crystal; space group; method; mean Bader basin volume V_Bader of Ta [Å³]; mean Bader basin volume V_Bader of Nb [Å³]; mean Bader basin volume V_Bader of Mo [Å³]
Ta4Nb2Mo; P-1; r2SCAN; 17.9; 16.8; 18.4